Computed values

[SCAN+rVV10] hexagonal Hf10In3Sb3 [P-62m, hexagonal], substitutional Zn impurity at the In site (Zn_In), site fraction 1/6: density of states within about 0.4 eV of the Fermi level = 0.583 states/eV per atom
[SevenNet-l3i5 (machine-learned potential)] PdNiAu6 [I4/mmm]: bulk modulus = 133 GPa
[PBEsol] SrBiVO5 [P-1], neutral V vacancy, 32-atom cell, from the pure elements (remark: doubtful: two programs disagree under PBEsol): defect formation energy = 11.18 eV
[PBEsol] orthorhombic HfTi2SiO8 [Imm2, orthorhombic], (010) surface plane, 9.7-Å-thick slab: surface energy = 0.94 J/m²
[PBEsol] orthorhombic Fe3Co4NiB4 [Amm2, orthorhombic], substitutional Zn impurity at the Fe site (Zn_Fe) (next to 4 B, 6 Co, 4 Fe and 1 Ni), site fraction 1/9: density of states within about 0.4 eV of the Fermi level = 0.937 states/eV per atom, spin polarisation near the Fermi level = -33.49 %, net spin moment of the cell = 23.43 μB, largest spin moment on one atom = 1.924 μB
[PBEsol] 3R-LaCuO2, substitutional Li impurity at the Cu site (Li_Cu), site fraction 1/8: substitution energy = -1.83 eV
[HSE06] Sc3Te4 [Pbam]: density of states within about 0.4 eV of the Fermi level = 0.276 states/eV per atom
[HSE06] orthorhombic GeSiCSn [Pmc21, orthorhombic], substitutional Ga impurity at the Si site (Ga_Si), site fraction 1/8: density of states within about 0.4 eV of the Fermi level = 0.068 states/eV per atom
[HSE06] NbRh8 [I4/mmm], (001) surface, 3.8 Å film: density of states within about 0.2 eV of the Fermi level = 1.111 states/eV per atom
[HSE06] monoclinic Sc2Te3 (scandium sesquitelluride) [C2/m, monoclinic]: lattice constant a = 7.152 Å, lattice constant b = 12.38 Å, lattice constant c = 7.199 Å, density = 5.226 g/cm³, mean distance to the nearest neighbour = 2.908 Å, β of the conventional cell = 109.5 ° [observed: Sc2Te3 (hexagonal): density = 5.29 g/cm³ (298 K)]
[HSE06] scheelite-type barium tungsten oxide, substitutional Ag impurity at the W site (Ag_W), site fraction 1/8: calculated widest gap near the Fermi level = 2.072 eV, calculated gap between filled and empty levels = 1.297 eV, net spin moment of the cell = 3 μB, largest spin moment on one atom = 0.580 μB
[BEEF-vdW] monoclinic VSnSe4 [P2/m, monoclinic] (remark: doubtful: the cell and its end members may not have kept one structure): energy of mixing from SnSe2 and VSe2 in the P-3m1 structure = 71.89 meV/atom